First-principles data

pristine Ru(0001), tetrakis(dimethylamido)hafnium adsorbed on a full inhibitor layer of (diethylamino)trimethylsilane (bound by SiMe3(NEt2) → SiC7H18N* + ½ H2; 1.9 per nm²), less one molecule per cell,, 1.57 nm² cell | r2SCAN+rVV10 (remark: the inhibitors move aside, over an unknown barrier) | shortest distance from the molecule's Hf to the surface's Ru 2.86 Å | height of the precursor's Hf above the undisturbed layer's top heavy atom -2.2 Å | net Bader charge of the adsorbed molecule 0.02 e